{"compound": "Pd_6 on clean rutile TiO₂(110)", "system": "no reaction with the surface", "method": "rev-vdW-DF2", "remark": "the same calculation in r2SCAN+rVV10 missed its lab check; depends on the slab's thickness", "energy difference between heaped or upright and flat-lying structures (former minus latter) [eV]": -0.63}
{"compound": "a 4-atom Nb cluster on Al(111)", "system": "unreacted with the surface", "method": "r2SCAN+rVV10", "remark": "this method missed its lab check; rests on an intact structure that is metastable against reacting with the surface", "energy difference between heaped or upright and flat-lying structures (former minus latter) [eV]": 0.88}
{"compound": "cluster of 5 Ru atoms on a MoTe₂ monolayer", "system": "no reaction with the surface", "method": "rev-vdW-DF2", "remark": "the same calculation in r2SCAN+rVV10 missed its lab check; rests on an intact structure that is metastable against reacting with the surface; the flat form isn't level", "energy difference between heaped or upright and flat-lying structures (former minus latter) [eV]": -0.91}
{"compound": "Fe5 cluster on Ir(111)", "system": "no reaction with the surface", "method": "RPBE", "remark": "the same calculation in r2SCAN+rVV10 missed its lab check", "energy difference between heaped or upright and flat-lying structures (former minus latter) [eV]": 0.76}
{"compound": "Ag_n cluster (n = 2) on silylated α-cristobalite SiO₂(101) (OSiMe3 coverage 2.4 nm⁻², OH coverage 2.4 nm⁻²)", "system": "no reaction with the surface", "method": "GGA-PBEsol", "remark": "the same calculation in r2SCAN+rVV10 missed its lab check; may include a change of the surface itself; an atom lies within the surface; the flat form isn't level", "energy difference between heaped or upright and flat-lying structures (former minus latter) [eV]": 0.05}
{"compound": "Zn_6 on β-Si₃N₄(101̄0) (4.5 NH₂ nm⁻² and 4.5 NH nm⁻²)", "system": "no reaction with the surface", "method": "r2SCAN+rVV10", "remark": "this method missed its lab check; a lower structure may have been missed; the flat form may be barely stable, or a saddle", "energy difference between heaped or upright and flat-lying structures (former minus latter) [eV]": -1.66}
{"compound": "6-atom manganese nucleus on the clean NiAl(110) surface", "system": "no reaction with the surface", "method": "RPBE", "remark": "the same calculation in r2SCAN+rVV10 missed its lab check; the program warned about an electronic state; its magnetic state differs between methods", "energy difference between heaped or upright and flat-lying structures (former minus latter) [eV]": 0.10}
{"compound": "Nb4 cluster on freestanding monolayer MoS₂ with one in 16 top S atoms missing", "system": "no reaction with the surface", "method": "GGA-PBEsol", "remark": "the same calculation in r2SCAN+rVV10 missed its lab check; rests on an intact structure that is metastable against reacting with the surface; the flat form isn't level", "energy difference between heaped or upright and flat-lying structures (former minus latter) [eV]": 0.76}
{"compound": "5-atom cobalt nucleus on the clean AlN(101̄0) surface", "system": "no reaction with the surface", "method": "r2SCAN+rVV10", "remark": "this method missed its lab check; the program warned about an electronic state", "energy difference between heaped or upright and flat-lying structures (former minus latter) [eV]": 0.54}
{"compound": "a 6-atom Au cluster on bare CoSi2(111), ending in a Si-Co-Si trilayer", "system": "unreacted with the surface", "method": "r2SCAN+rVV10", "remark": "this method missed its lab check; the heaped form may be barely stable, or a saddle", "energy difference between heaped or upright and flat-lying structures (former minus latter) [eV]": 0.42}
{"compound": "cluster of 5 Al atoms on a MoSe₂ monolayer", "system": "no reaction with the surface", "method": "GGA-PBEsol", "remark": "the same calculation in r2SCAN+rVV10 missed its lab check", "energy difference between heaped or upright and flat-lying structures (former minus latter) [eV]": -0.29}
{"compound": "Au_2 on ML 1T-PtSe₂", "system": "no reaction with the surface", "method": "r2SCAN+rVV10", "remark": "this method missed its lab check", "energy difference between heaped or upright and flat-lying structures (former minus latter) [eV]": 0.01}
{"compound": "a 3-atom Sb cluster on bare GaAs(110)", "system": "unreacted with the surface", "method": "r2SCAN+rVV10", "remark": "this method missed its lab check", "energy difference between heaped or upright and flat-lying structures (former minus latter) [eV]": 0.71}
{"compound": "a 3-atom Sb cluster on TiN(111), with a full layer of O in the places of the next N", "system": "unreacted with the surface", "method": "RPBE", "remark": "the same calculation in r2SCAN+rVV10 missed its lab check; an idealized termination", "energy difference between heaped or upright and flat-lying structures (former minus latter) [eV]": 1.26}
{"compound": "Nb_4 on clean distorted-cubic TaN(100)", "system": "no reaction with the surface", "method": "GGA-PBEsol", "remark": "the same calculation in r2SCAN+rVV10 missed its lab check; rests on an intact structure that is metastable against reacting with the surface; a soft, vacancy-free slab, unlike the real crystal", "energy difference between heaped or upright and flat-lying structures (former minus latter) [eV]": 3.09}
{"compound": "Mg6 cluster on Rh(111)", "system": "no reaction with the surface", "method": "r2SCAN+rVV10", "remark": "this method missed its lab check; a larger cell may hold a lower, longer shape; the program warned about an electronic state; the slab's magnetism may be an artefact", "energy difference between heaped or upright and flat-lying structures (former minus latter) [eV]": 1.40}
{"compound": "a 5-atom Sn cluster on monolayer WS2", "system": "unreacted with the surface", "method": "GGA-PBEsol", "remark": "the same calculation in r2SCAN+rVV10 missed its lab check", "energy difference between heaped or upright and flat-lying structures (former minus latter) [eV]": -0.93}